Computed values

DFT (r2SCAN) run on Au₃IrZr₂ [Amm2, No. 38] finished: bulk modulus = 172 GPa
DFT (r2SCAN) run on HfTaFeCoAs2 [Pmn21] finished: bulk modulus = 189 GPa
DFT (PBEsol) run on W₃GaScO₁₂ [P2₁3, No. 198] finished: bulk modulus = 42 GPa
DFT (r2SCAN) run on Ti13Pt19N6 [Pm-3m] finished: bulk modulus = 246 GPa
r²SCAN+D4 run on Bi₄Sb₂Te₃ [P-3m1, No. 164] finished: bulk modulus = 33 GPa
r²SCAN+U run on V₂Co₂O₇ [P2₁/c, No. 14] finished: bulk modulus = 109 GPa
DFT (r2SCAN) run on Ba6Pd3Au [P21/m] finished: bulk modulus = 21 GPa
DFT (r2SCAN) run on Al₃BaK₂Si₃ [P6₃/mcm, No. 193] finished: bulk modulus = 42 GPa
r²SCAN+rVV10 run on Cd2Ga2Te5 [C2] finished: bulk modulus = 32 GPa
DFT (r2SCAN) run on Bi₃Pt₄Sb₅ [P1, No. 1] finished: bulk modulus = 106 GPa
DFT (LDA) run on AlHf₃C₂ [P-3m1, No. 164] finished: bulk modulus = 181 GPa
DFT (PBEsol) run on Ta₂Hf₂C₃ [C2/m, No. 12] finished: bulk modulus = 233 GPa
DFT (r2SCAN) run on Ir2Si [Fm-3m] finished: bulk modulus = 277 GPa
r²SCAN+U+rVV10 run on CoMg₃O₄ [Pm-3m, No. 221] finished: bulk modulus = 177 GPa
r²SCAN+rVV10 run on InMgLiS₃ [Imm2, No. 44] finished: bulk modulus = 67 GPa
r²SCAN+rVV10 run on Ta₃AgS₆ [P321, No. 150] finished: bulk modulus = 67 GPa